DFT results

Calculations on Bi2FeGaO6 [P21/c] with HSE06 yield a calculated band-gap energy of 2.93 eV.
Calculations on monoclinic InAs$_2$Se$_6$ [C2/c] with r²SCAN+rVV10 yield a mean In Bader volume of 20.1 Å³, a mean As Bader volume of 21.3 Å³ and a mean Se Bader volume of 33.1 Å³.
With r²SCAN shifted to the HSE06 gap, we obtain for monoclinic CaGe$_2$F$_6$ [C2/c] a b-axis refractive index at 589 nm of 1.50, a refractive index (589 nm, 9° from c) of 1.51 and a refractive index nearly perpendicular to (100) at a wavelength of 589 nm of 1.58.
Calculations on tetragonal LaPtAlN [P4/nmm] with r²SCAN yield an intensity reflection coefficient at 450 nm of 30 %, an intensity reflection coefficient at 550 nm of 24 %, an intensity reflection coefficient at 633 nm of 26 % and an intensity reflection coefficient at 650 nm of 28 %.
Calculations on MgNi2Ge2 [I4/mmm] with r²SCAN yield an avg. Bader charge (Mg) of 1.65 e, an avg. Bader charge (Ni) of -0.31 e and an avg. Bader charge (Ge) of -0.52 e.
Calculations on LaRuPO [P4/nmm] with r²SCAN yield a DOS(E$_F$) of 0.30 per eV per atom.
Calculations on monoclinic GaSbI [C2/m] with r²SCAN+rVV10 yield an electron effective mass of 0.33 m_0.
With r²SCAN, we obtain for triclinic Mg$_5$Rh$_4$Ga$_2$ [P$\bar{1}$] a lightness (L*) of 79, an a* value of -1, a b* coordinate in CIELAB colour space of 6 and a CIELAB chroma C* of 6.